Calculated properties

[rev-vdW-DF2] Nb2Ru3Ti (P-3m1, #164) (remark: doubtful: it includes the strain energy of another functional's geometry): enthalpy of formation = -0.36 eV atom⁻¹
[PBEsol] ZnGa2SnN4 (I-4), neutral Sn-on-Zn antisite, 40-atom cell, from the pure elements: E_form = 2.70 eV
[HSE06] Cu2NiPd3 (P4/mmm, #123) (remark: doubtful: it includes the strain energy of another functional's geometry): enthalpy of formation = -0.19 eV atom⁻¹
[SOGGA] MgPb6S8Zn (P-1, #2) (remark: doubtful: it includes the strain energy of another functional's geometry): enthalpy of formation = -0.59 eV atom⁻¹
[r2SCAN] KMnTe2 (I-4m2, #119), (1 0 0)-oriented surface, 6.4 Å thick layer (remark: doubtful): spin polarization P close to the Fermi level = 99.74 %
[HSE12s] Al2O3 (P21/c), (010) surface, 12.0 Å film: computed Eg^dir = 5.372 eV [lab value: bulk Al2O3 (sapphire, R-3c): band gap 8.86 eV (perpendicular orientation)]
[SOGGA] Li4TeSeO8 (P2221): orientationally averaged electronic relative permittivity εr,∞ = 3.552, isotropically averaged refractive index n(λ → ∞) = 1.885
[SevenNet-0 (machine-learned potential)] Al4SiSnTe2 (I-4, #82): enthalpy of formation = -0.14 eV atom⁻¹
[PBEsol] Ruddlesden–Popper NaNdO4Ti (P4/nmm, #129): maximum local spin moment = 2.828 Bohr magnetons
[EAM (force field)] Au2NiPd3Ta2 (C222, #21) (remark: doubtful: it relaxed to a cell whose proportions differ from the given one's by over 8%): V/N = 16.2 Å³ per atom
[HSE06] CdPb4S5 (Immm, #71), neutral antisite Pb on the S sublattice (Pb_S) (site 1 of 3), 30 atoms per supercell: computed maximum bandgap in the neighbourhood of the Fermi energy = 0.464 eV, computed occupied-unoccupied gap = 0.000 eV
[TM] As3B5Sb2 (C2, #5), (1 0 0)-oriented surface, 15.7 Å thick layer (remark: doubtful: it includes the strain energy of another functional's geometry): γ_surf = 1.65 J/m^2
[PBEsol+DMFT] ScFeGe (P4/nmm): maximum PM-phase persistent d-shell moment = 1.786 Bohr magnetons, largest instantaneous d-shell magnetic moment = 2.344 Bohr magnetons
[r2SCAN+rVV10] AlCrF6 (R-3, #148), substitutional Pb on the Al site (Pb_Al), 1 out of 4: computed maximum bandgap in the neighbourhood of the Fermi energy = 2.087 eV, computed occupied-unoccupied gap = 0.532 eV
[LDA] CaIn4Zn (Cmcm, #63), (1 1 0)-oriented surface, 4.3 Å thick layer: density of states within about 0.2 eV of the Fermi energy = 0.501 states/eV per atom
[HSE06] Ga5N2PAs2 (R3m), (11-20) surface, 5.5 Å film (remark: doubtful: it includes the strain energy of another functional's geometry): γ_surf = 0.50 J/m^2